1. amorphous In2O3 capped with amorphous HfO2, In atom (bonded to 5 O at 2.07 to 2.24 Å; 3.1 Å from the defect's centre; 3.3 Å into the amorphous In2O3 from the interface) at an O vacancy with added N (charge +4; spin moment 1 μB; 0.3 Å into the amorphous In2O3 from the interface) in a stack: HSE06 (remark: one small model of the interface; includes a wider rearrangement of the stack; atoms move off their sites) net charge on In from ground-state IAO population analysis 1.24 e